First-principles data

| Formula | Space group | System | Theory | Remark | Result |
|---|---|---|---|---|---|
| diamond (carbon) | - | substitutional Be next to substitutional Si, charge -1, spin 1/2, about C3v symmetry, nucleus: C with 4 C at 1.52 to 1.55 Å, 2.66 Å from the atom with the most spin, mean of 3 alike | DD-PBE0 on HSE06 geometries | - | isotropic ¹³C hyperfine coupling constant 9.62 MHz; anisotropic ¹³C HFC A_aniso (A∥ = A_iso + 2A_aniso) 1.77 MHz; site spin magnetisation (Voronoi-cell integration) 0.013 electrons |
| 4H-SiC | P63mc | Be on Si's site next to Mg on Si's site, 4H polytype, charge 0, spin 1, on the hexagonal site of Si and the hexagonal site of Si, about C1 symmetry, nucleus: C with 1 Be at 1.79 Å, 2 Si at 1.85 to 1.86 Å and 1 Mg at 2.14 Å, 3.58 Å from the atom with the most spin | r2SCAN on HSE06 geometries | may be spin-contaminated; in a test radical the isotropic part was over 25% off the all-electron value | isotropic ¹³C hyperfine coupling constant 20.2 MHz; anisotropic ¹³C HFC A_aniso (A∥ = A_iso + 2A_aniso) 13.5 MHz |